Compound; Case; Theory; Remark; Result
SiF2 on α-quartz SiO2(0001) with 9.7 geminal silanols per nm²; molecular adsorption, coverage 0.70 nm⁻²; r²SCAN+rVV10; -; "net Bader charge of the adsorbate -0.01 e; vacuum level shift upon adsorption 0.34 eV"
cyclo[C(CH2CH3)CH2CHCHCHCH] adsorbed on Mo(111); -; rev-vdW-DF2; -; "net Bader charge of the adsorbate -0.85 e; work function change upon adsorption at one adsorbate per 1.2 nm² -0.61 eV; largest harmonic frequency of the adsorbed species 3030 cm^-1"
BBB adsorbed on the Si-terminated CoSi2(111) surface; -; rev-vdW-DF2; a pose that displaces a surface atom is lower; "net Bader charge of the adsorbate -1.59 e; work function change upon adsorption at one adsorbate per 1.12 nm² 0.02 eV; largest harmonic frequency of the adsorbed species 1203 cm^-1"
MoOCl4(ads) on surface-fluorinated monoclinic-phase HfO2(-111) with 18.3 F per 100 Å²; molecular adsorption, coverage 0.76 nm⁻²; r²SCAN+rVV10; the surface is metastable, as it has a lower form; "net Bader charge of the adsorbate 0.02 e; vacuum level shift upon adsorption 0.24 eV"
SiH3SiH adsorbed on Ni/Si-terminated NiSi(111); -; rev-vdW-DF2; some starts fell apart, so it may be short-lived; "net Bader charge of the adsorbate 0.05 e; work function change upon adsorption at one adsorbate per 1.16 nm² -0.12 eV; largest harmonic frequency of the adsorbed species 2149 cm^-1"
Ta(NtBu)(NEt2)3 adsorbed on fluorinated wurtzite ZnO(10-10), with 11.9 F per nm²; coverage 0.50 per nm², intact; r²SCAN+rVV10; "the surface is metastable, as it has a lower form; a bond of the surface opens"; "net Bader charge of the adsorbate 0.46 e; vacuum level shift upon adsorption -1.48 eV"
Mo/N-terminated β-Mo2N(001) with adsorbed Mo(HF)NF2; -; rev-vdW-DF2; -; "net Bader charge of the adsorbate -1.06 e; work function change upon adsorption at one adsorbate per 1.08 nm² 0.49 eV; largest harmonic frequency of the adsorbed species 2528 cm^-1"
Ru(chd) adsorbed on Ru/Si-terminated CsCl-type RuSi(110); chd: 1,3-cyclohexadiene; rev-vdW-DF2; -; "net Bader charge of the adsorbate -0.20 e; work function change upon adsorption at one adsorbate per 0.97 nm² -0.92 eV; largest harmonic frequency of the adsorbed species 3089 cm^-1"
HF adsorbed on bare Re(0001); coverage 0.95 per nm², intact; r²SCAN+rVV10; -; "net Bader charge of the adsorbate -0.06 e; ΔΦ -0.02 eV"
SiClI/C54-TiSi2(111) (Si-terminated); -; rev-vdW-DF2; some starts fell apart, so it may be short-lived; "net Bader charge of the adsorbate -0.29 e; work function change upon adsorption at one adsorbate per 1.36 nm² 0.18 eV; largest harmonic frequency of the adsorbed species 475 cm^-1"
Ru(10-11) with adsorbed CH2CHCHCH2O; -; rev-vdW-DF2; -; "net Bader charge of the adsorbate -0.91 e; work function change upon adsorption at one adsorbate per 0.93 nm² -0.88 eV; largest harmonic frequency of the adsorbed species 3036 cm^-1"
hexafluoroacetylacetone (enol) adsorbed on amorphous Si2N2O with 1.7 NH2, 3.4 OH and 3.4 NH per nm²; molecular adsorption, coverage 0.85 nm⁻²; r²SCAN+rVV10; "one small patch, and a learned potential made the glass; the surface is metastable, as it has a lower form; at best metastable, as a reacted form is lower in r2SCAN+rVV10"; "net Bader charge of the adsorbate -0.51 e; vacuum level shift upon adsorption 0.31 eV"
ZrCp(NMe2)3 adsorbed on Si(111), with one CH3 on each top Si atom; molecular adsorption, coverage 0.87 nm⁻²; r²SCAN+rVV10; -; "net Bader charge of the adsorbate 0.00 e; vacuum level shift upon adsorption -0.03 eV"
MoF6 adsorbed at the bare (0001) face of α-Al2O3; molecular adsorption, coverage 0.73 nm⁻²; r²SCAN+rVV10; "partly dissociated, with a bond stretched by over 18%; at best metastable, as a reacted form is lower in r2SCAN+rVV10; a bond of the surface opens"; "net Bader charge of the adsorbate -0.67 e; vacuum level shift upon adsorption 0.66 eV"
Zn(C2H5)2 adsorbed on Ir(111) already carrying 15.5 Zn adatoms per square nanometre; supercell area of 1.03 nm²; rev-vdW-DF2; -; "net Bader charge of the adsorbate -0.13 e; Δφ on adsorption -0.14 eV; largest harmonic frequency of the adsorbed species 2984 cm^-1"
Hf(NMe2)4 adsorbed on Si0.5Ge0.5(100), with OH on each dimer's Si and H on its Ge, on alternate sides of the row; molecular adsorption, coverage 0.82 nm⁻²; r²SCAN+rVV10; "one random arrangement of the alloy; at best metastable, as a reacted form is lower in r2SCAN+rVV10"; "net Bader charge of the adsorbate -0.03 e; vacuum level shift upon adsorption -0.46 eV"